First-principles data

a single Ru adatom on Pd(111) | transition-state theory on RPBE with PBEsol's prefactor (remark: the same calculation in r2SCAN+rVV10 missed its lab check on barriers; the slab's magnetism may be an artefact) | Γ_hop per path in the easiest direction at 25 °C: 3.4e+10 s⁻¹ | Γ_hop per path in the easiest direction at 100 °C: 8e+10 s⁻¹
isolated Cu adatom on Cu(100) with in-surface Sn at a concentration of 1/4 ML | transition-state theory on r2SCAN+rVV10 (remark: not checked against measurements; the adatom is partly embedded, or the surface buckles under it; the added element's arrangement is assumed) | Γ_hop per path in the easiest direction at 25 °C: 2000 s⁻¹ | Γ_hop per path in the easiest direction at 100 °C: 160000 s⁻¹ | Γ_hop per path in the easiest direction at 250 °C: 2.4e+07 s⁻¹ | Γ_hop per path in the easiest direction at 400 °C: 3.9e+08 s⁻¹
single Mo adatom on the Ta(110) surface alloy with 25 at.% Pt in the outermost layer | transition-state theory on PBEsol with r2SCAN+rVV10's prefactor (remark: not checked against measurements; the added element's arrangement is assumed) | Γ_hop per path in the easiest direction at 25 °C: 5.1e-12 s⁻¹ | Γ_hop per path in the easiest direction at 100 °C: 3.6e-07 s⁻¹ | Γ_hop per path in the easiest direction at 250 °C: 0.12 s⁻¹ | Γ_hop per path in the easiest direction at 400 °C: 140 s⁻¹
Ru monomer on Ag(111) | transition-state theory on PBEsol with r2SCAN+rVV10's prefactor (remark: the same calculation in r2SCAN+rVV10 missed its lab check on barriers; only a scale, as the barrier is under 3 kT) | Γ_hop per path in the easiest direction at 25 °C: 4.4e+11 s⁻¹ | Γ_hop per path in the easiest direction at 100 °C: 5.8e+11 s⁻¹ | Γ_hop per path in the easiest direction at 250 °C: 7.8e+11 s⁻¹ | Γ_hop per path in the easiest direction at 400 °C: 9.2e+11 s⁻¹
single rhodium atom supported on bare α-Al2O3(0001) | transition-state theory on HSE06//r2SCAN+rVV10 with r2SCAN+rVV10's prefactor (remark: the same calculation in r2SCAN+rVV10 missed its lab check on barriers) | Γ_hop per path in the easiest direction at 25 °C: 1e+07 s⁻¹ | Γ_hop per path in the easiest direction at 100 °C: 1.2e+08 s⁻¹ | Γ_hop per path in the easiest direction at 250 °C: 2.1e+09 s⁻¹ | Γ_hop per path in the easiest direction at 400 °C: 1e+10 s⁻¹
a single W adatom on W(110) under 1.5% of biaxial tension | transition-state theory on RPBE with r2SCAN+rVV10's prefactor (remark: not checked against measurements) | Γ_hop per path in the easiest direction at 25 °C: 0.00020 s⁻¹ | Γ_hop per path in the easiest direction at 100 °C: 0.31 s⁻¹ | Γ_hop per path in the easiest direction at 250 °C: 1400 s⁻¹ | Γ_hop per path in the easiest direction at 400 °C: 140000 s⁻¹
a single Ru adatom on Mo(110) with W in a quarter of its top layer | transition-state theory on PBEsol with r2SCAN+rVV10's prefactor (remark: not checked against measurements; the added element's arrangement is assumed) | Γ_hop per path in the easiest direction at 25 °C: 0.0020 s⁻¹ | Γ_hop per path in the easiest direction at 100 °C: 2.1 s⁻¹ | Γ_hop per path in the easiest direction at 250 °C: 5800 s⁻¹ | Γ_hop per path in the easiest direction at 400 °C: 470000 s⁻¹
a single Cu adatom on one layer of pseudomorphic Ir on Ru(0001) | transition-state theory on r2SCAN+rVV10 (remark: not checked against measurements; the added element's arrangement is assumed) | Γ_hop per path in the easiest direction at 25 °C: 1.1e+10 s⁻¹ | Γ_hop per path in the easiest direction at 100 °C: 3.1e+10 s⁻¹
single Ge adatom on clean Si(100)-p(2×2) with buckled dimers | transition-state theory on r2SCAN+rVV10 (remark: this method missed its lab check on barriers; the search for paths was incomplete; a lower route may have been missed; probably depends on the cell's size; assumes that the spin changes freely along the path) | Γ_hop per path in the easiest direction at 25 °C: 19 s⁻¹ | Γ_hop per path in the easiest direction at 100 °C: 3600 s⁻¹ | Γ_hop per path in the easiest direction at 250 °C: 1.4e+06 s⁻¹ | Γ_hop per path in the easiest direction at 400 °C: 3.8e+07 s⁻¹
a single Ni adatom on Ni(111) under 1.5% of biaxial compression | transition-state theory on RPBE (remark: not checked against measurements) | Γ_hop per path in the easiest direction at 25 °C: 6.6e+10 s⁻¹
isolated Cr adatom on the clean, Ti-terminated TiN(111) surface | transition-state theory on r2SCAN+rVV10 with rev-vdW-DF2's prefactor (remark: this method missed its lab check on barriers; the program warned about an electronic state; the slab's magnetism may be an artefact) | Γ_hop per path in the easiest direction at 25 °C: 3.9e+10 s⁻¹ | Γ_hop per path in the easiest direction at 100 °C: 8.7e+10 s⁻¹
Ru monomer on Hf(0001) | transition-state theory on r2SCAN+rVV10 with PBEsol's prefactor (remark: this method missed its lab check on barriers; the program warned about an electronic state; the slab's magnetism may be an artefact) | Γ_hop per path in the easiest direction at 25 °C: 2.9e+08 s⁻¹ | Γ_hop per path in the easiest direction at 100 °C: 2e+09 s⁻¹ | Γ_hop per path in the easiest direction at 250 °C: 1.7e+10 s⁻¹ | Γ_hop per path in the easiest direction at 400 °C: 5.7e+10 s⁻¹
isolated Ir adatom on Ir(111) with in-surface Ni at a concentration of 1/4 ML | transition-state theory on PBEsol (remark: not checked against measurements; the added element's arrangement is assumed) | Γ_hop per path in the easiest direction at 25 °C: 1.3 s⁻¹ | Γ_hop per path in the easiest direction at 100 °C: 400 s⁻¹ | Γ_hop per path in the easiest direction at 250 °C: 270000 s⁻¹ | Γ_hop per path in the easiest direction at 400 °C: 1e+07 s⁻¹
single Rh adatom on Rh(111) at +1.5% biaxial strain | transition-state theory on RPBE with PBEsol's prefactor (remark: not checked against measurements; functionals disagree on its spin; only a scale, as the barrier is under 3 kT) | Γ_hop per path in the easiest direction at 400 °C: 1.7e+11 s⁻¹
single Mo adatom on the Co(0001) surface alloy with 25 at.% Si in the outermost layer | transition-state theory on r2SCAN+rVV10 with RPBE's prefactor (remark: not checked against measurements; the added element's arrangement is assumed; only a scale, as the barrier is under 3 kT) | Γ_hop per path in the easiest direction at 400 °C: 2.6e+11 s⁻¹
lone Ru adatom on 3% biaxially compressed Ti(0001) | transition-state theory on RPBE with PBEsol's prefactor (remark: not checked against measurements; probably depends on the cell's size; the clean slab's structure differs between functionals) | Γ_hop per path in the easiest direction at 25 °C: 5.7e+07 s⁻¹ | Γ_hop per path in the easiest direction at 100 °C: 4.8e+08 s⁻¹ | Γ_hop per path in the easiest direction at 250 °C: 5.5e+09 s⁻¹ | Γ_hop per path in the easiest direction at 400 °C: 2.1e+10 s⁻¹